Relaxed structures from a DFT study of La on Ga's site in Ga7AlAs8 (F-43m)

They can include metastable forms and reference structures, such as a clean host or a free molecule. Learned potentials proposed many of the starting structures, and made any amorphous part.

A periodic cell (Al4As32Ga27La, charge +1, atomic moments summing to 0.6 μB), relaxed in r2SCAN:
64
Lattice="0 11.3396 0 -11.3396 0 0 0 0 11.3396" pbc="T T T"
La -0.028 0.084 0.757
As -7.099 1.427 1.358
As -9.931 4.261 1.358
As -4.292 4.299 1.395
As -7.052 7.059 1.398
As -1.428 7.092 1.371
As -4.268 9.93 1.373
As -9.517 9.514 1.649
As -1.918 1.912 1.742
Ga -5.693 2.837 2.794
Ga -8.516 5.665 2.797
Ga -2.839 5.698 2.813
Ga -5.661 8.514 2.816
Ga -2.987 0.007 2.896
Ga -0.019 2.997 2.892
Ga -11.334 8.388 2.865
Ga -8.381 11.324 2.866
As -9.966 1.389 4.167
As -7.1 4.254 4.21
As -4.266 7.089 4.23
As -1.406 9.946 4.176
As -4.34 1.439 4.309
As -1.445 4.339 4.321
As -9.918 7.032 4.292
As -7.034 9.911 4.305
Al -0.019 0.004 5.644
Ga -8.521 2.831 5.605
Al -5.69 5.669 5.641
Ga -2.841 8.516 5.616
Ga -5.682 0 5.735
Ga -2.854 2.843 5.673
Ga -0.01 5.698 5.737
Ga -8.517 8.507 5.665
As -7.133 1.425 7.064
As -1.421 1.422 7.059
As -9.922 4.236 7.053
As -4.275 4.267 7.065
As -7.092 7.088 7.059
As -1.425 7.147 7.079
As -9.94 9.936 7.056
As -4.221 9.93 7.07
Ga -8.544 0.024 8.48
Ga -11.326 2.829 8.464
Ga -5.706 2.845 8.456
Ga -8.506 5.657 8.454
Ga -2.855 5.71 8.452
Ga -5.654 8.505 8.452
Ga -0.018 8.557 8.506
Ga -2.805 11.332 8.496
As -1.408 4.293 9.838
As -7.07 9.943 9.846
As -9.96 1.408 9.891
As -4.287 1.411 9.855
As -7.085 4.273 9.891
As -9.939 7.071 9.859
As -4.266 7.096 9.898
As -1.387 9.976 9.938
Ga -8.519 2.837 11.241
Ga -2.954 2.967 11.157
Ga -8.382 8.391 11.174
Al -5.682 0.006 11.302
Ga -5.675 5.679 11.3
Al -0.013 5.681 11.301
Ga -2.831 8.528 11.265

A periodic cell (Al8As64Ga55La, charge +1, atomic moments summing to 0.6 μB), relaxed in r2SCAN with forces of up to 0.10 eV/Å left:
128
Lattice="-11.3396 0 11.3396 0 11.3396 11.3396 -11.3396 11.3396 0" pbc="T T T"
La -11.327 11.477 0.698
As -4.309 4.311 1.418
As -7.043 7.046 1.421
As -9.545 9.531 1.665
As -1.902 1.886 1.78
As -12.724 9.943 4.203
As -9.936 12.734 4.198
As -4.322 1.438 4.322
As -7.086 4.253 4.269
As -1.438 4.334 4.336
As -9.901 7.021 4.316
As -4.242 7.098 4.262
As -7.016 9.902 4.325
Al -5.664 5.678 5.671
Ga -8.495 8.492 5.695
Al -11.339 11.348 5.665
Ga -14.186 14.186 5.703
As -7.095 1.423 7.102
As -9.917 4.244 7.1
As -4.261 4.268 7.105
As -12.757 7.101 7.065
As -7.075 7.08 7.105
As -1.414 7.11 7.116
As -15.575 9.922 7.061
As -9.926 9.927 7.07
As -4.234 9.925 7.111
As -12.754 12.756 7.081
As -7.1 12.758 7.066
As -9.919 15.576 7.063
Ga -8.504 5.667 8.513
Ga -11.339 8.51 8.494
Ga -5.663 8.51 8.516
Ga -14.17 11.336 8.497
Ga -8.508 11.341 8.496
Ga -2.803 11.318 8.524
Ga -17.007 14.174 8.514
Ga -11.334 14.174 8.499
Ga -14.166 17.014 8.518
As -9.893 1.418 9.876
As -12.751 4.279 9.892
As -7.069 4.269 9.933
As -15.586 7.091 9.903
As -9.926 7.091 9.914
As -4.255 7.082 9.933
As -18.391 9.923 9.888
As -12.753 9.922 9.915
As -7.09 9.93 9.919
As -15.586 12.749 9.915
As -9.919 12.758 9.916
As -4.273 12.751 9.89
As -12.746 15.588 9.921
As -7.086 15.589 9.909
As -9.921 18.4 9.889
As -1.375 9.942 9.958
Ga -8.499 2.834 11.297
Al -11.354 5.691 11.333
Ga -14.175 8.507 11.332
Ga -8.51 8.511 11.33
Ga -2.821 8.514 11.302
Al -16.999 11.334 11.332
Ga -11.338 11.342 11.335
Al -5.687 11.359 11.333
Ga -14.167 14.168 11.33
Ga -8.505 14.178 11.335
Al -11.329 17.004 11.334
Ga -17.005 17.016 11.354
As -9.935 4.255 12.731
As -15.59 9.924 12.749
As -4.268 9.922 12.725
As -18.427 12.75 12.743
As -15.586 15.582 12.749
As -12.758 18.418 12.739
As -12.761 7.095 12.756
As -7.099 7.092 12.752
As -9.924 9.924 12.753
As -12.753 12.755 12.754
As -7.093 12.762 12.756
As -9.922 15.593 12.75
Ga -14.179 5.691 14.172
Ga -8.511 5.67 14.168
Ga -16.99 8.503 14.17
Ga -11.34 8.51 14.175
Ga -5.676 8.507 14.166
Ga -19.721 11.308 14.235
Ga -14.169 11.335 14.172
Ga -8.507 11.341 14.173
Ga -17.003 14.169 14.167
Ga -11.334 14.173 14.171
Ga -5.691 14.183 14.172
Ga -14.169 16.999 14.166
Ga -8.497 16.989 14.171
Ga -11.323 19.72 14.23
Ga -11.346 2.974 14.263
Ga -2.972 11.324 14.252
As -9.92 7.093 15.592
As -12.749 9.928 15.594
As -7.089 9.924 15.591
As -15.583 12.757 15.59
As -9.921 12.756 15.588
As -18.421 15.595 15.57
As -12.752 15.587 15.59
As -15.587 18.429 15.564
Ga -14.161 8.518 17.018
Ga -8.507 8.511 17.009
Al -11.338 11.348 17.008
Ga -16.963 11.354 17.047
Ga -19.84 14.177 16.968
Ga -14.167 14.171 17.009
Ga -8.51 14.167 17.011
Al -17.009 17.02 16.986
Ga -11.347 16.972 17.043
Ga -14.17 19.847 16.97
Ga -17.052 22.67 17.047
Ga -22.662 17.064 17.056
As -9.932 9.924 18.421
As -12.757 12.75 18.431
As -15.602 15.598 18.398
As -18.425 18.422 18.407
Ga -8.503 11.331 19.827
Ga -17.02 14.184 19.812
Ga -11.329 14.166 19.834
Ga -19.835 16.993 19.814
Ga -14.185 17.023 19.806
Ga -16.989 19.837 19.807
Ga -11.343 8.53 19.861
Ga -14.301 14.301 22.563
Ga -17.012 17.02 22.644
Ga -19.717 19.725 22.565

A periodic cell (Al4As32Ga27La, charge +1, atomic moments summing to 0.6 μB), relaxed in r2SCAN with forces of up to 0.12 eV/Å left:
64
Lattice="0 11.3396 0 -11.3396 0 0 0 0 11.3396" pbc="T T T"
Al -5.68 0.026 0.02
Ga -2.764 2.781 0.028
Ga -8.497 2.901 0.007
Ga -5.648 5.592 0.006
Al -0.02 5.683 0.021
Ga -2.97 8.448 0.041
Ga -8.371 8.443 0.072
As -1.307 1.282 1.296
As -7.064 1.486 1.42
As -4.191 4.236 1.409
As -9.934 4.277 1.43
As -1.408 7.141 1.425
As -4.269 9.956 1.441
As -7.016 7.003 1.451
As -9.547 9.687 1.85
Ga -2.795 0.064 2.8
Ga -0.018 2.768 2.752
Ga -5.633 2.875 2.843
Ga -2.834 5.694 2.835
Ga -5.66 8.508 2.845
Ga -8.512 5.665 2.865
Ga -8.38 0.144 2.967
Ga -0.009 8.471 2.966
As -4.241 1.427 4.243
As -1.409 4.218 4.18
As -9.936 1.461 4.288
As -7.076 4.267 4.265
As -9.914 7.051 4.325
As -4.261 7.089 4.26
As -7.054 9.925 4.302
As -1.433 9.956 4.272
Ga -2.842 2.872 5.639
Ga -0.006 5.582 5.622
Ga -5.657 0.024 5.659
Al -0.016 0.027 5.682
Ga -8.502 2.878 5.687
Al -5.683 5.69 5.688
Ga -8.519 8.542 5.713
Ga -2.844 8.511 5.655
As -1.456 6.982 6.995
As -7.065 1.443 7.063
As -1.407 1.491 7.069
As -9.911 4.296 7.099
As -4.265 4.262 7.08
As -7.091 7.129 7.105
As -4.285 9.936 7.059
As -9.949 9.975 7.128
Ga -0.067 8.406 8.349
Ga -2.944 0.161 8.4
Ga -8.501 0.124 8.509
Ga -11.334 2.911 8.499
Ga -5.687 2.872 8.504
Ga -8.517 5.74 8.522
Ga -2.864 5.66 8.516
Ga -5.695 8.55 8.525
As -1.915 9.601 9.493
As -4.286 1.464 9.945
As -9.906 1.56 9.909
As -7.106 4.286 9.915
As -1.429 4.276 9.938
As -4.328 7.045 9.922
As -7.119 9.977 9.945
As -9.973 7.167 9.975
La -11.093 10.545 11.016

A periodic cell (Al8As64Ga55La, charge +1, atomic moments summing to 0.6 μB), relaxed in r2SCAN with forces of up to 0.10 eV/Å left:
128
Lattice="-11.3396 0 11.3396 0 11.3396 11.3396 -11.3396 11.3396 0" pbc="T T T"
Ga -2.79 2.772 0.027
Ga -8.487 8.458 0.106
As -1.307 1.292 1.286
As -4.228 4.209 1.409
As -7.044 7.029 1.436
As -9.842 9.798 1.644
Ga -2.825 5.639 2.824
Ga -5.651 8.489 2.836
Ga -14.108 11.337 2.778
Ga -11.352 14.091 2.772
Ga -11.363 8.442 2.941
Ga -8.468 11.333 2.918
As -4.201 1.398 4.205
As -7.07 4.235 4.249
As -1.408 4.187 4.202
As -4.248 7.053 4.241
As -9.901 7.047 4.287
As -12.772 9.92 4.283
As -7.056 9.893 4.276
As -9.925 12.755 4.268
Ga -2.844 8.488 5.643
Ga -11.336 16.941 5.611
Al -5.668 5.657 5.67
Ga -14.195 8.505 5.692
Ga -8.503 8.499 5.688
Al -11.338 11.334 5.68
Ga -14.163 14.15 5.662
Ga -8.512 14.18 5.683
As -7 1.44 7.002
As -9.909 4.296 7.038
As -1.449 6.989 7.001
As -4.303 9.893 7.034
As -4.247 4.235 7.069
As -12.768 7.089 7.099
As -7.079 7.075 7.087
As -15.61 9.919 7.112
As -9.924 9.918 7.092
As -12.756 12.745 7.095
As -7.093 12.756 7.089
As -9.933 15.591 7.101
Ga -8.382 0.048 8.415
Ga -0.083 8.374 8.437
Ga -2.958 11.349 8.446
Ga -14.194 5.68 8.515
Ga -8.502 5.678 8.51
Ga -17.042 8.514 8.536
Ga -11.339 8.503 8.508
Ga -5.686 8.498 8.515
Ga -14.173 11.334 8.512
Ga -8.506 11.335 8.506
Ga -16.979 14.168 8.509
Ga -11.347 14.166 8.513
Ga -5.688 14.18 8.511
Ga -14.183 16.972 8.508
Ga -8.528 17.019 8.528
As -9.548 1.872 9.609
As -1.812 9.597 9.691
As -12.775 4.271 9.943
As -7.032 4.293 9.914
As -4.292 7.036 9.915
As -15.604 7.097 9.937
As -9.919 7.086 9.923
As -12.758 9.915 9.929
As -7.094 9.918 9.928
As -15.588 12.748 9.934
As -9.925 12.749 9.927
As -4.276 12.761 9.935
As -12.759 15.582 9.936
As -7.106 15.59 9.934
As -18.469 9.942 9.972
As -9.951 18.446 9.961
Al -11.332 5.679 11.339
Ga -8.506 8.501 11.345
Ga -11.342 11.335 11.342
Al -5.682 11.329 11.343
Ga -5.64 16.967 11.338
Ga -14.173 8.504 11.351
Al -17.009 11.352 11.356
Ga -14.178 14.171 11.353
Ga -8.513 14.164 11.351
Ga -19.732 14.294 11.442
Ga -17.01 17.013 11.373
Al -11.36 17.002 11.361
Ga -14.297 19.729 11.445
As -9.931 4.275 12.782
As -12.758 7.079 12.761
As -7.094 7.091 12.774
As -15.595 9.924 12.761
As -9.929 9.916 12.761
As -4.285 9.923 12.79
As -18.415 12.75 12.795
As -12.759 12.749 12.763
As -7.093 12.743 12.762
As -15.596 15.586 12.774
As -9.934 15.583 12.763
As -12.764 18.399 12.806
Ga -11.348 8.502 14.176
Ga -14.179 11.34 14.182
Ga -8.513 11.333 14.178
Ga -17.01 14.188 14.204
Ga -11.348 14.169 14.183
Ga -5.659 14.151 14.169
Ga -19.847 17.024 14.204
Ga -14.196 16.995 14.211
Ga -8.502 16.977 14.183
Ga -17.033 19.842 14.21
As -9.932 7.102 15.612
As -12.758 9.922 15.599
As -7.115 9.922 15.621
As -9.933 12.745 15.599
As -15.59 12.76 15.604
As -18.432 15.602 15.616
As -12.764 15.579 15.611
As -15.611 18.424 15.619
Al -11.356 11.346 17.018
Ga -17.024 11.35 16.999
Ga -14.193 14.185 17.032
Ga -8.507 14.17 16.986
Al -17.029 17.022 17.034
Ga -11.362 17.023 17.008
Ga -16.952 22.662 16.958
Ga -19.869 19.852 17.057
As -12.768 12.751 18.448
As -15.611 15.601 18.442
As -9.969 9.952 18.494
As -18.45 18.436 18.46
Ga -11.392 14.289 19.777
La -22.277 22.362 22.012

A periodic cell (Al4As32Ga27La, charge +2), relaxed in HSE06:
64
Lattice="0 11.3396 0 -11.3396 0 0 0 0 11.3396" pbc="T T T"
La 0.001 11.338 1.01
As -7.081 1.426 1.368
As -9.914 4.259 1.368
As -1.416 7.093 1.38
As -4.247 9.924 1.38
As -4.269 4.281 1.45
As -7.061 7.072 1.451
As -1.938 1.933 1.653
As -9.404 9.399 1.655
Ga -5.696 2.821 2.829
Ga -8.519 5.644 2.829
Ga -2.814 5.706 2.836
Ga -5.633 8.526 2.836
Ga -2.989 0.028 2.885
Ga -0.031 3.001 2.869
Ga -11.312 8.35 2.886
Ga -8.338 11.308 2.87
As -9.979 1.36 4.128
As -7.093 4.246 4.23
As -4.254 7.086 4.242
As -1.377 9.962 4.152
As -4.326 1.443 4.332
As -1.446 4.324 4.335
As -9.896 7.013 4.333
As -7.015 9.895 4.336
Ga -8.533 2.807 5.591
Al -5.677 5.663 5.649
Ga -2.819 8.521 5.599
Al -0.002 11.338 5.65
Ga -2.84 2.837 5.7
Ga -8.503 8.5 5.7
Ga -0.007 5.67 5.771
Ga -5.668 11.333 5.772
As -7.155 1.421 7.075
As -1.401 1.41 7.073
As -9.919 4.185 7.075
As -4.266 4.268 7.073
As -7.072 7.074 7.073
As -1.42 7.16 7.085
As -9.929 9.94 7.073
As -4.179 9.92 7.085
Ga -5.713 2.846 8.446
Ga -8.494 5.627 8.446
Ga -2.848 5.714 8.45
Ga -5.626 8.492 8.449
Ga -8.562 0.028 8.524
Ga -11.312 2.777 8.524
Ga -0.022 8.572 8.52
Ga -2.767 11.319 8.521
As -4.304 1.395 9.835
As -1.384 4.317 9.834
As -9.946 7.036 9.834
As -7.023 9.956 9.834
As -7.092 4.249 9.908
As -4.246 7.094 9.915
As -10.02 1.319 10.009
As -1.326 10.013 10.006
Ga -2.977 2.987 11.073
Ga -8.354 8.364 11.071
Al -5.662 0.003 11.325
Ga -8.535 2.806 11.259
Al -11.337 5.678 11.325
Ga -5.67 5.671 11.29
Ga -2.805 8.535 11.267

A periodic cell (Al4As32Ga27La, charge +1, net moment 1 μB), relaxed in HSE06:
64
Lattice="0 11.3396 0 -11.3396 0 0 0 0 11.3396" pbc="T T T"
Ga -5.74 5.601 0.006
La -0.65 10.71 0.43
As -7.055 1.446 1.392
As -9.892 4.286 1.392
As -4.261 4.312 1.421
As -7.029 7.08 1.421
As -1.372 7.164 1.375
As -4.175 9.968 1.375
As -1.533 1.746 1.6
As -9.607 9.817 1.583
Ga -5.665 2.873 2.824
Ga -8.467 5.676 2.825
Ga -2.804 5.737 2.809
Ga -5.603 8.535 2.809
Ga -8.38 0.072 2.91
Ga -2.876 0.137 2.897
Ga -11.26 2.963 2.915
Ga -11.201 8.469 2.89
As -4.237 7.103 4.239
As -1.373 9.967 4.175
As -9.891 1.446 4.263
As -4.323 1.451 4.312
As -7.076 4.264 4.259
As -1.42 4.321 4.269
As -9.891 7.021 4.309
As -7.02 9.92 4.267
Al -11.322 0.018 5.64
Ga -2.798 8.542 5.601
Ga -5.719 0.021 5.721
Ga -8.486 2.853 5.697
Ga -2.83 2.868 5.656
Ga -11.318 5.623 5.72
Al -5.657 5.682 5.66
Ga -8.471 8.51 5.655
As -1.381 1.457 7.043
As -1.428 7.071 7.025
As -4.27 9.912 7.025
As -9.882 9.959 7.042
As -7.13 1.416 7.144
As -9.923 4.211 7.142
As -4.261 4.254 7.075
As -7.086 7.079 7.075
Ga -2.902 0.103 8.372
Ga -11.23 8.434 8.372
Ga -5.682 2.845 8.507
Ga -8.492 5.656 8.507
Ga -2.826 5.659 8.473
Ga -5.681 8.514 8.473
Ga -8.582 0.044 8.591
Ga -11.296 2.76 8.588
As -1.754 9.579 9.427
As -4.236 1.444 9.926
As -7.15 4.188 9.936
As -1.388 4.282 9.9
As -4.358 6.983 9.867
As -9.892 7.101 9.926
As -7.058 9.951 9.9
As -10.122 1.22 10.098
Ga -2.959 8.379 11.243
Al -5.649 0.015 11.326
Ga -8.604 2.736 11.307
Ga -2.863 2.949 11.317
Al -11.325 5.691 11.326
Ga -8.392 8.478 11.319

A periodic cell (Al4As32Ga27La), relaxed in HSE06:
64
Lattice="0 11.3396 0 -11.3396 0 0 0 0 11.3396" pbc="T T T"
La -0.617 10.723 0.612
As -7.053 1.446 1.384
As -9.894 4.287 1.384
As -4.268 4.323 1.41
As -7.017 7.072 1.41
As -1.369 7.174 1.365
As -4.166 9.97 1.365
As -1.585 1.788 1.581
As -9.552 9.756 1.581
Ga -5.664 2.873 2.816
Ga -8.467 5.675 2.816
Ga -2.8 5.74 2.796
Ga -5.6 8.54 2.796
Ga -8.375 0.053 2.895
Ga -2.9 0.16 2.895
Ga -11.287 2.964 2.895
Ga -11.18 8.44 2.895
As -9.903 1.437 4.235
As -4.234 7.106 4.23
As -1.369 9.97 4.161
As -4.331 1.464 4.326
As -7.078 4.262 4.255
As -1.414 4.323 4.263
As -9.876 7.009 4.326
As -7.017 9.926 4.263
Al -11.323 0.017 5.64
Ga -2.8 8.54 5.596
Ga -5.725 0.01 5.719
Ga -8.497 2.842 5.683
Ga -2.821 2.873 5.659
Ga -11.33 5.615 5.719
Al -5.655 5.684 5.651
Ga -8.467 8.519 5.659
As -1.389 1.447 7.049
As -1.414 7.072 7.013
As -4.268 9.926 7.013
As -9.893 9.951 7.049
As -7.142 1.409 7.139
As -9.93 4.198 7.138
As -4.259 4.262 7.073
As -7.078 7.081 7.073
Ga -2.899 0.052 8.372
Ga -11.288 8.441 8.372
Ga -5.686 2.842 8.494
Ga -8.497 5.654 8.494
Ga -2.821 5.676 8.462
Ga -5.664 8.519 8.462
Ga -8.601 0.043 8.595
Ga -11.296 2.74 8.595
As -1.586 9.754 9.548
As -4.238 1.437 9.899
As -7.143 4.197 9.927
As -1.389 4.286 9.888
As -4.332 7.008 9.872
As -9.903 7.101 9.899
As -7.054 9.951 9.888
As -10.126 1.214 10.122
Ga -2.901 8.439 11.176
Al -5.644 0.017 11.318
Ga -8.6 2.74 11.293
Ga -2.899 2.964 11.284
Ga -5.725 5.615 11.327
Al -11.323 5.696 11.318
Ga -8.375 8.441 11.284

A periodic cell (Al4As32Ga27La, charge +2), relaxed in DD-RSH-CAM:
64
Lattice="0 11.3396 0 -11.3396 0 0 0 0 11.3396" pbc="T T T"
La 0.001 11.338 1.029
As -7.081 1.428 1.361
As -9.912 4.259 1.361
As -4.268 4.281 1.447
As -7.061 7.073 1.448
As -1.416 7.094 1.374
As -4.246 9.924 1.374
As -1.944 1.94 1.652
As -9.397 9.393 1.654
Ga -5.695 2.821 2.826
Ga -8.519 5.645 2.826
Ga -2.814 5.706 2.833
Ga -5.634 8.526 2.834
Ga -2.99 0.028 2.883
Ga -0.03 3.002 2.866
Ga -11.312 8.349 2.884
Ga -8.337 11.31 2.867
As -9.986 1.354 4.122
As -1.372 9.967 4.147
As -7.091 4.249 4.231
As -4.258 7.082 4.244
As -4.327 1.444 4.333
As -1.446 4.325 4.336
As -9.895 7.012 4.334
As -7.014 9.894 4.337
Ga -8.537 2.803 5.583
Al -5.678 5.662 5.649
Ga -2.816 8.524 5.594
Al -0.003 11.337 5.649
Ga -2.839 2.835 5.701
Ga -8.505 8.501 5.701
Ga -0.007 5.67 5.776
Ga -5.669 11.333 5.777
As -7.162 1.422 7.076
As -1.396 1.407 7.072
As -9.919 4.177 7.076
As -4.267 4.27 7.071
As -7.07 7.072 7.071
As -1.419 7.167 7.086
As -9.933 9.945 7.072
As -4.172 9.921 7.086
Ga -5.716 2.845 8.445
Ga -8.495 5.624 8.445
Ga -2.848 5.717 8.449
Ga -5.622 8.492 8.449
Ga -8.57 0.033 8.532
Ga -11.308 2.769 8.533
Ga -0.025 8.581 8.528
Ga -2.759 11.315 8.528
As -4.307 1.388 9.834
As -1.377 4.321 9.832
As -9.953 7.032 9.833
As -7.018 9.963 9.831
As -7.093 4.247 9.91
As -4.245 7.096 9.918
As -10.043 1.296 10.031
As -1.305 10.035 10.027
Ga -2.98 2.992 11.064
Ga -8.35 8.361 11.062
Al -5.662 0.003 11.326
Ga -8.542 2.798 11.251
Al -11.338 5.677 11.326
Ga -5.67 5.671 11.291
Ga -2.798 8.542 11.261

A periodic cell (Al4As32Ga27La, charge +1, net moment 1 μB), relaxed in DD-RSH-CAM with forces of up to 0.12 eV/Å left:
64
Lattice="0 11.3396 0 -11.3396 0 0 0 0 11.3396" pbc="T T T"
Ga -5.745 5.596 0.006
La -0.656 10.704 0.433
As -7.053 1.448 1.383
As -9.89 4.289 1.383
As -4.258 4.314 1.422
As -7.027 7.083 1.422
As -1.367 7.174 1.371
As -4.165 9.973 1.37
As -1.528 1.749 1.596
As -9.605 9.823 1.578
Ga -5.664 2.874 2.823
Ga -8.466 5.678 2.823
Ga -2.8 5.742 2.805
Ga -5.597 8.539 2.806
Ga -8.378 0.078 2.909
Ga -2.876 0.143 2.897
Ga -11.254 2.965 2.914
Ga -11.195 8.469 2.89
As -4.24 7.1 4.242
As -1.369 9.971 4.167
As -9.894 1.443 4.267
As -4.328 1.452 4.315
As -7.075 4.266 4.261
As -1.421 4.321 4.265
As -9.89 7.017 4.312
As -7.02 9.919 4.263
Al -11.324 0.016 5.639
Ga -2.795 8.545 5.598
Ga -5.724 0.02 5.724
Ga -8.486 2.853 5.7
Ga -2.829 2.868 5.655
Ga -11.317 5.618 5.723
Al -5.658 5.682 5.661
Ga -8.472 8.511 5.654
As -1.373 1.458 7.04
As -1.427 7.073 7.024
As -4.267 9.913 7.024
As -9.881 9.967 7.04
As -9.926 4.205 7.149
As -4.263 4.256 7.074
As -7.084 7.077 7.074
As -7.136 1.413 7.151
Ga -2.9 0.107 8.371
Ga -11.226 8.436 8.371
Ga -5.683 2.845 8.509
Ga -8.493 5.655 8.508
Ga -2.824 5.661 8.473
Ga -5.68 8.516 8.472
Ga -8.594 0.051 8.603
Ga -11.289 2.747 8.601
As -1.752 9.581 9.425
As -4.237 1.441 9.93
As -7.158 4.18 9.939
As -1.38 4.285 9.898
As -4.364 6.977 9.864
As -9.895 7.099 9.93
As -7.055 9.96 9.899
As -10.153 1.189 10.126
Ga -2.961 8.376 11.237
Al -5.647 0.013 11.328
Ga -8.618 2.722 11.3
Ga -2.86 2.95 11.312
Al -11.327 5.694 11.328
Ga -8.391 8.48 11.314

A periodic cell (Al4As32Ga27La), relaxed in DD-RSH-CAM with forces of up to 0.12 eV/Å left:
64
Lattice="0 11.3396 0 -11.3396 0 0 0 0 11.3396" pbc="T T T"
La -0.618 10.722 0.612
As -7.051 1.448 1.376
As -9.892 4.289 1.376
As -4.264 4.324 1.411
As -7.016 7.076 1.411
As -1.365 7.184 1.361
As -4.156 9.975 1.361
As -1.58 1.791 1.577
As -9.549 9.76 1.576
Ga -5.663 2.873 2.815
Ga -8.467 5.677 2.815
Ga -2.796 5.745 2.792
Ga -5.595 8.544 2.792
Ga -8.374 0.058 2.893
Ga -2.901 0.166 2.896
Ga -11.282 2.966 2.893
Ga -11.173 8.439 2.896
As -9.906 1.434 4.238
As -4.237 7.103 4.233
As -1.365 9.975 4.151
As -4.336 1.465 4.331
As -7.076 4.263 4.256
As -1.415 4.324 4.26
As -9.874 7.004 4.331
As -7.016 9.925 4.26
Al -11.325 0.015 5.638
Ga -2.796 8.544 5.591
Ga -5.729 0.01 5.724
Ga -8.498 2.842 5.685
Ga -2.819 2.873 5.658
Ga -11.33 5.611 5.724
Al -5.656 5.684 5.652
Ga -8.467 8.521 5.658
As -1.381 1.449 7.047
As -1.414 7.075 7.012
As -4.264 9.925 7.011
As -9.891 9.959 7.047
As -7.15 1.406 7.146
As -9.933 4.19 7.146
As -4.261 4.263 7.072
As -7.076 7.079 7.072
Ga -2.897 0.057 8.37
Ga -11.282 8.443 8.37
Ga -5.688 2.842 8.495
Ga -8.498 5.652 8.495
Ga -2.819 5.677 8.462
Ga -5.663 8.52 8.462
Ga -8.614 0.051 8.609
Ga -11.289 2.726 8.609
As -1.582 9.758 9.546
As -4.241 1.433 9.903
As -7.15 4.189 9.93
As -1.38 4.288 9.886
As -4.336 7.004 9.87
As -9.906 7.099 9.903
As -7.051 9.959 9.887
As -10.156 1.183 10.153
Ga -2.901 8.438 11.169
Al -5.642 0.014 11.32
Ga -8.614 2.726 11.285
Ga -2.897 2.966 11.278
Ga -5.729 5.611 11.326
Al -11.326 5.697 11.32
Ga -8.374 8.443 11.278
